Crystal, Space group, Method, Result
orthorhombic Na2NiO2, #36, r2SCAN+U+rVV10, D_calc 3.96 g/cm³; decomposition energy (negative if stable) -8 meV atom⁻¹
orthorhombic LiAg2Cd, #59, DFT-r2SCAN, D_calc 8.03 g/cm³; decomposition energy (negative if stable) -8 meV atom⁻¹; atomisation energy per atom 2.27 eV per atom; D(EF) 0.26 per eV per atom
orthorhombic Zn2GaO2N, #36, DFT-r2SCAN, D_calc 5.83 g/cm³; decomposition energy (negative if stable) 18 meV atom⁻¹; atomisation energy per atom 4.01 eV per atom
orthorhombic SmCoGa2, #65, DFT-r2SCAN, D_calc 7.79 g/cm³; decomposition energy (negative if stable) 69 meV atom⁻¹; D(EF) 0.53 per eV per atom
trigonal Bi3TeS2, #164, vdW-DF-cx, D_calc 7.78 g/cm³; decomposition energy (negative if stable) 32 meV atom⁻¹; D(EF) 0.06 per eV per atom
orthorhombic Na2HgS2, #61, r2SCAN+rVV10, D_calc 4.30 g/cm³; decomposition energy (negative if stable) -37 meV atom⁻¹; atomisation energy per atom 2.75 eV per atom
AgTaWO6, Ima2, r2SCAN+rVV10, D_calc 6.86 g/cm³; decomposition energy (negative if stable) 63 meV atom⁻¹; atomisation energy per atom 6.35 eV per atom
orthorhombic BaPdIn2, #63, r2SCAN+rVV10, D_calc 7.37 g/cm³; decomposition energy (negative if stable) -2 meV atom⁻¹; atomisation energy per atom 3.68 eV per atom; D(EF) 0.41 per eV per atom
monoclinic RbNa2HoI6, #5, r2SCAN+rVV10, D_calc 3.98 g/cm³; decomposition energy (negative if stable) 25 meV atom⁻¹
orthorhombic NdCo2In, #51, DFT-r2SCAN, D_calc 8.09 g/cm³; decomposition energy (negative if stable) 72 meV atom⁻¹; D(EF) 0.58 per eV per atom
rhombohedral TbHI2, #160, DFT-r2SCAN, D_calc 6.13 g/cm³; decomposition energy (negative if stable) -41 meV atom⁻¹
tetragonal Sr5Sn3, #140, DFT-PBEsol, D_calc 4.52 g/cm³; decomposition energy (negative if stable) 2 meV atom⁻¹; D(EF) 0.46 per eV per atom